First-principles data

Within SCAN, AlLa3S (Pm-3m) is found to have a formation energy per atom of -0.91 eV atom⁻¹.